Calculated properties

[BLYP] Sn2Ni2CuAg3 [P-4m2, no. 115], (001) biaxial strain, ε = -1.6% (remark: doubtful: it relaxed to a cell whose proportions differ from the given one's by over 8%): electronic density of states near the Fermi level (within about 0.2 eV) = 0.541 states/eV per atom, E_strain = 1.211 meV atom⁻¹, average in-plane stress (tensile positive) = -0.367 GPa
[DFT (PBE)] AuAg [Pm], +2.25% shear strain between [010] and [001]: electronic density of states near the Fermi level (within about 0.2 eV) = 0.256 states/eV per atom
[DFT (r2SCAN)] ReWO6, 2D sheet, +2.4% in-plane biaxial strain (remark: doubtful): electronic density of states near the Fermi level (within about 0.2 eV) = 0.194 states/eV per atom
[DFT (PBE)] HfGe3Se6S2, sheet: electronic density of states near the Fermi level (within about 0.2 eV) = 0.259 states/eV per atom
[DFT (LDA)] cobalt monosulfide (CoS) [P63/mmc, no. 194], under an applied pressure of 7.5 GPa: electronic density of states near the Fermi level (within about 0.2 eV) = 0.716 states/eV per atom, average vF = 3.396 10⁵ m/s
[DFT (PBEsol)] TlMgCa6 [R-3m, no. 166], (0001) biaxial strain, ε = +1.5%: electronic density of states near the Fermi level (within about 0.2 eV) = 0.855 states/eV per atom, E_strain = 2.160 meV atom⁻¹, average in-plane stress (tensile positive) = 0.802 GPa
[DFT (PBEsol)] Pb2Au3Ag3 [R3m, no. 160]: electronic density of states near the Fermi level (within about 0.2 eV) = 0.272 states/eV per atom
[revPBE] RhMo2 [Fm-3m, no. 225]: electronic density of states near the Fermi level (within about 0.2 eV) = 1.183 states/eV per atom, average vF = 3.556 10⁵ m/s
[DFT (PBE)] Nb2GaAsS4 [P-3m1, no. 164] (remark: doubtful): electronic density of states near the Fermi level (within about 0.2 eV) = 0.385 states/eV per atom
[MS2] WNbO4 [I-4m2, no. 119], +2.4% equibiaxial strain in (001), other strain components zero: electronic density of states near the Fermi level (within about 0.2 eV) = 0.269 states/eV per atom
[DFT (PBEsol)] Ni3Cu3Sn2 [Pmm2], -0.5% uniaxial strain along [001]: electronic density of states near the Fermi level (within about 0.2 eV) = 0.502 states/eV per atom, E_strain = 0.123 meV atom⁻¹, applied uniaxial stress (σ > 0 for tension) = -0.585 GPa
[DFT (PBEsol)] GePb4C [P3m1, no. 156]: electronic density of states near the Fermi level (within about 0.2 eV) = 0.420 states/eV per atom
[DFT (PBE)] V2HfO6 [C222, no. 21], AFM, alternating (110) planes: electronic density of states near the Fermi level (within about 0.2 eV) = 0.617 states/eV per atom, max. atomic spin moment ms = 0.275 μB, ΔE with respect to the FM-initialized state = 114.0 meV per V atom
[DFT (PBEsol)] HfVSe4, sheet, +0.5% uniaxial strain along a shortest lattice vector: electronic density of states near the Fermi level (within about 0.2 eV) = 0.464 states/eV per atom, electron spin polarization in an energy window around EF = 74.77 %, max. atomic spin moment ms = 1.137 μB, E_strain = 0.168 meV atom⁻¹, σ2D (uniaxial, tensile positive) = 0.328 N/m
[DFT (r2SCAN)] Pd3Ca2Ge [R-3m, no. 166]: electronic density of states near the Fermi level (within about 0.2 eV) = 0.284 states/eV per atom
[DFT (PBE)] BeCo2Ti [Fm-3m, no. 225] (remark: doubtful): electronic density of states near the Fermi level (within about 0.2 eV) = 0.156 states/eV per atom
[RPBE] CGe2Si2 [R3m], at 1 GPa: electronic density of states near the Fermi level (within about 0.2 eV) = 0.143 states/eV per atom
[DFT (PBEsol)] Al3Cu3Ir2 [P-6m2, no. 187], under an applied pressure of 6 GPa: electronic density of states near the Fermi level (within about 0.2 eV) = 0.388 states/eV per atom
[DFT (LDA)] SiSeBr2 [C2/m, no. 12], in the SiTeBr2 lattice: electronic density of states near the Fermi level (within about 0.2 eV) = 0.284 states/eV per atom
[DFT (PBEsol)] VGaC2 [P3m1, no. 156], under uniaxial strain of +3% in the [0001] direction (remark: doubtful): electronic density of states near the Fermi level (within about 0.2 eV) = 0.273 states/eV per atom
[r2SCAN+rVV10] VWS2Se2 [P3m1, no. 156], (0001) biaxial strain, ε = +3%: electronic density of states near the Fermi level (within about 0.2 eV) = 0.144 states/eV per atom, electron spin polarization in an energy window around EF = 15.81 %, max. atomic spin moment ms = 1.147 μB
[DFT (LDA)] MoWO5 [Amm2, no. 38], (001) biaxial strain, ε = +1.2%: electronic density of states near the Fermi level (within about 0.2 eV) = 0.318 states/eV per atom, E_strain = 6.856 meV atom⁻¹, average in-plane stress (tensile positive) = 6.843 GPa
[DFT (r2SCAN)] NiPt2Co [I-4m2, no. 119]: electronic density of states near the Fermi level (within about 0.2 eV) = 0.940 states/eV per atom, average vF = 3.063 10⁵ m/s, electron spin polarization in an energy window around EF = -63.99 %, max. atomic spin moment ms = 2.068 μB
[revTPSS] Sn2NiAu [P-3m1, no. 164]: electronic density of states near the Fermi level (within about 0.2 eV) = 0.454 states/eV per atom, average vF = 7.409 10⁵ m/s
[DFT (PBE)] AuLi2Ge [F-43m, no. 216], under uniaxial strain of +0.8% in the [001] direction: electronic density of states near the Fermi level (within about 0.2 eV) = 0.265 states/eV per atom, average vF = 9.547 10⁵ m/s, E_strain = 0.071 meV atom⁻¹, applied uniaxial stress (σ > 0 for tension) = 0.165 GPa
[DFT (LDA)] Si5Ge3Sn2 [R3m], -2.4% uniaxial strain along [0001]: electronic density of states near the Fermi level (within about 0.2 eV) = 0.040 states/eV per atom, E_strain = 6.267 meV atom⁻¹, applied uniaxial stress (σ > 0 for tension) = -3.645 GPa
[DFT (r2SCAN)] AuPt [R-3m, no. 166]: electronic density of states near the Fermi level (within about 0.2 eV) = 0.529 states/eV per atom, average vF = 6.983 10⁵ m/s
[DFT (LDA)] BAl3Sb4 [Pmm2, no. 25]: electronic density of states near the Fermi level (within about 0.2 eV) = 0.334 states/eV per atom
[DFT (PBEsol)] MoTi [Cmmm, no. 65]: electronic density of states near the Fermi level (within about 0.2 eV) = 1.145 states/eV per atom, average vF = 4.626 10⁵ m/s
[DFT (PBE)] PdCu4Al4Sn [Cm], +0.5% biaxial strain in the (001) plane (remark: doubtful: the k-mesh, or the interpolation on it, may be too coarse): electronic density of states near the Fermi level (within about 0.2 eV) = 0.235 states/eV per atom
[TPSS] Nb2AsP [Imm2], -1% uniaxial strain along [100] (remark: doubtful): electronic density of states near the Fermi level (within about 0.2 eV) = 0.177 states/eV per atom
[DFT (PBE)] AuCoSi2As2 [R3m, no. 160]: electronic density of states near the Fermi level (within about 0.2 eV) = 0.587 states/eV per atom